First-principles data

crystal & system & theory & remark & minimum segregation energy over all sites, relative to a substitutional site in bulk Mo (negative if bound) [eV] \\
\hline
Ar at the Σ5 (210)[001] symmetric tilt grain boundary in bcc Mo & one solute atom per 0.89 nm² & RPBE & the same calculation in r2SCAN missed its lab check & -1.88 \\